Computed values

DFT-PBEsol predicts that rutile germania in P4₂/mnm (uniaxial [100] strain of +1%) has an energy relative to the unstrained cell of 0.469 meV/atom and a uniaxial stress, positive in tension of 1.806 GPa.